Computed values

We ran DFT (r2SCAN) on the oxygen-vacancy–fluorine complex near the interface of o-Hf0.5Zr0.5O2(100) grown on a-SiO2 (5.9 Å from interface 1, on the orthorhombic Hf0.5Zr0.5O2 side) (remark: one site in one model; not checked against measurements) and found that its binding energy (positive if bound) relative to interstitial F 3.5 Å into the orthorhombic Hf0.5Zr0.5O2 (Fermi level at the VBM of orthorhombic Hf0.5Zr0.5O2) is 3.74 eV, its binding energy (positive if bound) relative to interstitial F 3.5 Å into the orthorhombic Hf0.5Zr0.5O2 (Fermi level at mid-gap of orthorhombic Hf0.5Zr0.5O2) is 3.74 eV and its binding energy (positive if bound) relative to interstitial F 3.5 Å into the orthorhombic Hf0.5Zr0.5O2 (Fermi level at the CBM of orthorhombic Hf0.5Zr0.5O2) is 0.74 eV.